According to r2SCAN+rVV10, anatase TiO₂ co-doped with 4 Mg and 8 Sb on Ti sites per 12 formula units (most stable of the configurations tested, unstressed, monoclinic Cm) (remark: not checked against measurements) has a min(a, b, c) of 3.920 Å, a median of the lattice constants a, b and c of 3.921 Å, a largest of the lattice constants a, b and c of 9.769 Å, a volume per f.u. of 37.54 Å^3 and a maximum atomic displacement from ideal positions of 0.14 Å.

At the r2SCAN+rVV10 level, Gd/Ta-substituted TiO₂ with the α-PbO₂ crystal structure (1 Ti-site Gd and 1 Ti-site Ta per 16 f.u.) (space group P1, fully optimized lattice, most stable atomic arrangement found) (remark: not checked against measurements; the α-PbO2-type cell is partly reconstructed; the α-PbO2-type cell's phonons weren't tested) shows a min(a, b, c) of 4.606 Å, a median of the lattice constants a, b and c of 4.937 Å, a largest of the lattice constants a, b and c of 5.525 Å, a volume per f.u. of 31.41 Å^3 and a maximum atomic displacement from ideal positions of 0.40 Å.